Calculated properties

formula; space group; case; method; lattice thermal conductivity along the a axis within a single 100 nm grain [W/mK]; κ_L ∥ b (within one 100 nm grain) [W/mK]; grain-interior phonon thermal conductivity parallel to c at 100 nm grain size [W/mK]
ZnMnGa₄Se₈; P-4, No. 81; absolute temperature 600 K; r2SCAN+rVV10; 1.9; 1.9; 2.4